Computed values

Compound & Space group & System & experimental value & Functional & Remark & γ$_{surf}$ [J m-2] \\
\hline
TaNb2CN2 & Imm2 & (010) surface, 8.8 Å film & - & r2SCAN & - & 1.50 \\
(101)-oriented L10 NiFe surface & - & 4.1 Å film & - & PBE & - & 2.11 \\
C54 TiSi2 & Fddd & (100) surface, 6.0 Å film & - & LDA & doubtful: it includes the strain energy of another functional's geometry & 2.49 \\
(100)-oriented tetragonal lanthanum oxychloride surface & P4/nmm & 10.3 Å film & - & PBE & - & 0.63 \\
(11$\bar{2}$0)-oriented Al$_{2}$NP surface & R3m & 8.7 Å film & - & vdW-DF & doubtful: it includes the strain energy of another functional's geometry & 0.56 \\
(110)-oriented Ta$_{3}$Mo$_{3}$N$_{4}$ surface & P4mm & 4.3 Å film & - & PET-OMat-S (machine-learned potential) & - & 1.70 \\
(111)-oriented Cu3Au-type Pt$_{3}$Zn surface & - & 6.7 Å film & - & optB88-vdW & doubtful: it includes the strain energy of another functional's geometry & 1.71 \\
(001)-oriented TaW$_{2}$ surface & Fmmm & 20.4 Å film & - & PBEsol & doubtful: it includes the strain energy of another functional's geometry & 3.50 \\
(100)-oriented Cu$_{2}$TlTe$_{2}$ surface & I4/mmm & 7.8 Å film & - & PBE & doubtful: it includes the strain energy of another functional's geometry & 0.22 \\
(100)-oriented TaNbO$_{5}$ surface & Pmn2$_{1}$ & 5.8 Å film & - & PBEsol & doubtful: it includes the strain energy of another functional's geometry & 0.79 \\
(0001)-oriented hexagonal rubidium antimonide surface & P6$_{3}$/mmc & 22.3 Å film & - & PW91 & doubtful: it includes the strain energy of another functional's geometry & 0.22 \\
(100)-oriented Sr$_{4}$MgZnN$_{4}$ surface & Cmmm & 5.4 Å film & - & LDA & doubtful: it includes the strain energy of another functional's geometry & 0.73 \\
(110)-oriented L21 CrRu$_{2}$Si surface & - & 8.3 Å film & - & PBE & not the ground state; doubtful: it includes the strain energy of another functional's geometry & 2.35 \\
TiNbRu4Al2 & R-3m & (10-10) surface, 3.7 Å film & - & SevenNet-l3i5 (machine-learned potential) & - & 2.49 \\
(101)-oriented CoNiSi$_{4}$ surface & P4/mmm & 6.2 Å film & - & PBE & doubtful: it includes the strain energy of another functional's geometry & 1.25 \\
(0001)-oriented KMo$_{3}$Te$_{3}$ surface & P6$_{3}$/m & 11.4 Å film & - & SevenNet-0 (machine-learned potential) & - & 0.54 \\
(010)-oriented HfCoNiSi$_{2}$ surface & C2/m & 7.4 Å film & - & PBEsol & - & 2.66 \\
(11$\bar{2}$0)-oriented Nb$_{3}$VN$_{4}$ surface & P$\bar{6}$m2 & 5.8 Å film & - & r2SCAN & doubtful: it includes the strain energy of another functional's geometry & 2.65 \\
Ru & Fm-3m & (110) surface, 8.0 Å film & - & EAM (force field) & - & 2.90 \\
(11$\bar{2}$0)-oriented AgAl surface & P$\bar{6}$m2 & 5.8 Å film & - & WC & doubtful: it includes the strain energy of another functional's geometry & 1.17 \\
(100)-oriented marcasite-type iron diselenide surface & Pnnm & 16.5 Å film & - & WC & doubtful: it includes the strain energy of another functional's geometry & 1.77 \\
rutile (titania) & - & (001) slab, 14.6 Å film & TiO2 (rutile, P42/mnm): mean surface energy 2.2 J/m² (calorimetry) & MACE-MPA-0 (machine-learned potential) & - & 1.03 \\
Rh & Fm-3m & (311) surface, 6.8 Å film & - & PBE & doubtful: it includes the strain energy of another functional's geometry & 2.41 \\
(001)-oriented W$_{2}$MoSi$_{6}$ surface & Fmmm & 6.8 Å film & - & PBEsol & - & 2.56 \\
(11$\bar{2}$0)-oriented w-boron nitride surface & P6$_{3}$mc & 5.1 Å film & - & LDA & doubtful: it includes the strain energy of another functional's geometry & 2.71 \\
(0001)-oriented α-titanium sesquioxide surface & - & 7.0 Å film & - & PBE & - & 1.54 \\
(11$\bar{2}$0)-oriented delta-tungsten mononitride surface & P$\bar{6}$m2 & 14.4 Å film & - & MACE-MPA-0 (machine-learned potential) & - & 2.24 \\
(001)-oriented cotunnite-type thorium(IV) sulfide surface & - & 4.3 Å film & - & PBEsol & - & 0.34 \\
(111)-oriented pyrite-type palladium diantimonide surface & - & 3.7 Å film & - & PBEsol & - & 0.54 \\
TiGeSi & C2/c & (001) surface, 4.3 Å film & - & r2SCAN & - & 1.61 \\
(100)-oriented HZO surface & Pmmn & 7.1 Å film & - & WC & doubtful: it includes the strain energy of another functional's geometry & 1.16 \\
(100)-oriented GeSiO$_{4}$ surface & P2$_{1}$ & 13.2 Å film & - & RPBE & doubtful: it includes the strain energy of another functional's geometry & 1.39 \\